Computed values

Calculations on NaTi5O10 (P2/m) with r²SCAN yield a formation energy from the elements of -3.11 eV per atom.
With r2SCAN+rVV10, we obtain for GaIn5Pt3Rb (Pmmn, No. 59) a magnetization M of 0.00 μ_B/atom.
Calculations on a (111) slab of SrCs2Br4 (Cmce, No. 64) with r²SCAN yield a surface energy σ of 0.18 J m-2.
With r²SCAN, we obtain for a (11-22) slab of CoMg3 (P6_3cm, No. 185) a surface energy σ of 0.95 J m-2.